Q: What does r2SCAN+rVV10 give for the band of the rock of CH3 bonded to Si (mixed with the antisymmetric Si-C stretch of CH3 bonded to Si; the 3rd highest in wavenumber of 3 such; 2 modes per cell) at the reacting site after the step N-H* + SiMe3(NMe2) → N-SiMe3* + HNMe2 on NH2-functionalized (101) face of α-cristobalite SiO2 (4.9 groups/nm²) (in-plane cell area of 1.6 nm²) (remark: not checked against measurements; one of several forms of this termination; the product may have lower forms)?
A: The out-of-plane IR intensity per cell is 3.1 km/mol.